r2SCAN+rVV10 run on V2TeSe6 (C2/m, no. 12) finished: total magnetic moment per atom = 0.26 μ_B/atom
r²SCAN run on Cu4Ti3 (I4/mmm, no. 139), under biaxial strain of +1.2% in the (001) plane finished: total magnetic moment per atom = 0.06 μ_B/atom
r²SCAN run on Ni2Pd3Fe (Cmmm, no. 65) finished: total magnetic moment per atom = 1.00 μ_B/atom
PBEsol run on CoNi3Pd4 (R3m) finished: total magnetic moment per atom = 0.65 μ_B/atom